Simulation summary

When the Hf–Li complex (Hf$_{Al}$–Li$_{Al}$) in w-aluminum nitride (charge 0, spin 1/2, about C1 symmetry, nucleus: Al with 4 N at 1.87 to 1.91 Å, 1.91 Å from the atom with the most spin) is calculated with r2SCAN on HSE06 geometries (remark: the isotropic part lacks core polarization), the isotropic ²⁷Al HFCC is -24.3 MHz and the axial part b of the aluminum-27 hyperfine interaction (A∥ = A$_{iso}$ + 2b) is 1.05 MHz.
When the La–vacancy complex (La$_{Al}$–V$_{O}$) in corundum (alumina) (charge +1, spin 1/2, about C1 symmetry, nucleus: Al with 5 O at 1.74 to 1.98 Å, 3.86 Å from the atom with the most spin) is calculated with PBEsol on HSE06 geometries (remark: the isotropic part lacks core polarization), the isotropic ²⁷Al HFCC is 34.3 MHz and the axial part b of the aluminum-27 hyperfine interaction (A∥ = A$_{iso}$ + 2b) is 4.29 MHz.